- the reaction CH3NHCH* → CH3NHC* + H* on Co(0001): harmonic transition-state theory on RPBE//rev-vdW-DF2 log10 k_fwd (s⁻¹) at 200 °C 13.0, log10 k_fwd (s⁻¹) at 300 °C 13.1, log10 k_fwd (s⁻¹) at 400 °C 13.1, log10 of the backward rate constant in site⁻¹ s⁻¹ at 300 °C and unit coverages 5.1
- bare TiN(100) slab, reaction [C6H6N]* + RuCp2 → C5H5* + [C6H6N]Ru(C5H5) (RuCp2 = bis(cyclopentadienyl)ruthenium) at a full inhibitor layer of aniline (bound by aniline → C6H6N* + ½ H2; 4.5 per nm²), 1.78 nm² periodic slab, gas held at 10 Pa: transition-state theory on r2SCAN+rVV10 (remark: not checked against measurements; from a constrained structure, not a true saddle; its electronic state is in doubt; with estimated vibrations) base-10 logarithm of the Arrhenius A factor for reaction from the adsorbed precursor state in s⁻¹ at 250 °C 12.8, log k (base 10, k in s⁻¹) for the surface reaction from the adsorbed state at 250 °C -32.8
- unsupported 8-cation-layer (011) slab cleaved from ferroelectric o-HfO2 (Pca21), polar direction c, strained +1.5% along both in-plane directions, no surface passivation: r2SCAN+rVV10 (remark: not checked against measurements; it may have no barrier to the lower form; only metastable) interplanar spacing of cation planes 7 and 8, indexed from the surface the polarization points toward 1.400 Å
- copper (Fm-3m, No. 225), substitutional In-Pd pair (both on Cu sites), 108-atom host supercell: RPBE on rescaled r2SCAN geometries (remark: not checked against measurements; only an order of magnitude, with no vibrational entropy) log₁₀ K_pair at 100 °C (dilute-limit equilibrium ratio of pair concentration to the product of isolated-solute concentrations, all per host atom) 2.5, log₁₀ K_pair at 400 °C (dilute-limit equilibrium ratio of pair concentration to the product of isolated-solute concentrations, all per host atom) 2.1
- gaseous WCpH2, name: (cyclopentadienyl)dihydridotungsten: binary-encounter-Bethe (BEB) theory on Hartree-Fock orbitals with an ωB97M-V threshold (remark: not checked against measurements; Hartree-Fock's electronic state may differ from DFT's; a ground state's spin is unsure) Maxwellian EII rate coefficient at kT_e = 2 eV 7.8e-16 m³/s, Maxwellian EII rate coefficient at kT_e = 3 eV 5.1e-15 m³/s, Maxwellian EII rate coefficient at kT_e = 5 eV 2.8e-14 m³/s, Maxwellian EII rate coefficient at kT_e = 10 eV 1.3e-13 m³/s
- a-OsSi, melt-quenched, frozen ions: r2SCAN + Kubo-Greenwood on PBEsol geometries (remark: this method missed its lab check on glasses; the true value may be far higher, owing to localization; not fully relaxed; a learned potential made the glass) residual resistivity 388 μΩ-cm
- wurtzite GaN with Sr on 8.33% of the cation sites and Si on 8.33% of the cation sites, stress-free, one quasi-random Ga40Sr4Si4N48 cell: DFT-HSE06 (remark: the same calculation in r2SCAN+rVV10 missed its lab check) ε∞ perpendicular to c 5.16, ε∞ parallel to c 5.31
- hydrogen–palladium neutral-atom pair in isolation, lowest state found, classical two-body scattering using the repulsive portion of V(R), COM collision energy: scalar-relativistic PBE0 (remark: not checked against measurements) transport cross section at 100 eV 1.02 Å², transport cross section at 300 eV 0.510 Å², transport cross section at 1000 eV 0.184 Å², transport cross section at 3000 eV 0.0588 Å²